Task: estimate the r²SCAN + T-matrix and Boltzmann transport result for manganese incorporated on the silicon sublattice in 4H-carborundum (4H, site Si_k, q = +1, 2S = 2, n_def = 1 × 10²⁰ cm⁻³, no phonon-carrier scattering, directional avg.) (remark: this method missed its lab check on dopants that give free carriers; the defect's scattering is probably a little low; leaves out scattering by the defect's spin or reorientation).
Answer: lattice thermal conductivity at 200 K 433 W/(m K), lattice thermal conductivity at 400 K 167 W/(m K) and lattice thermal conductivity at 600 K 109 W/(m K)

Q: What does PBEsol (partly with r²SCAN force constants) + T-matrix and Boltzmann transport give for gallium incorporated on the indium sublattice in bixbyite diindium trioxide (Ia3̄) (In(S₆) site, charge q = 0, n_def = 1e20 cm⁻³) (remark: the same calculation in r2SCAN missed its lab check)?
A: The lattice thermal conductivity at 200 K is 21.1 W/(m K), the lattice thermal conductivity at 400 K is 9.02 W/(m K) and the lattice thermal conductivity at 600 K is 6.00 W/(m K).

Q: What does PBEsol (partly with r²SCAN force constants) + T-matrix and Boltzmann transport give for aluminum incorporated on the zinc sublattice in ZnInGaO₄ (IGZO) (R3m) (ordered host, defect charge +1, defect density 1E20/cm³, carrier scattering of phonons omitted, direction-averaged) (remark: the same calculation in r2SCAN missed its lab check on dopants that give free carriers; the defect's scattering is probably a little low; the real, disordered material conducts heat much less well)?
A: The lattice thermal conductivity at 200 K is 35.5 W/(m K), the lattice thermal conductivity at 400 K is 15.1 W/(m K) and the lattice thermal conductivity at 600 K is 9.58 W/(m K).

Q: What does r²SCAN + T-matrix and Boltzmann transport give for arsenic incorporated on the boron sublattice in zinc-blende boron nitride (charge q = 0, n_def = 1×10²⁰ cm⁻³) (remark: this method missed its lab check)?
A: The lattice thermal conductivity at 200 K is 402 W/(m K), the lattice thermal conductivity at 400 K is 225 W/(m K) and the lattice thermal conductivity at 600 K is 198 W/(m K).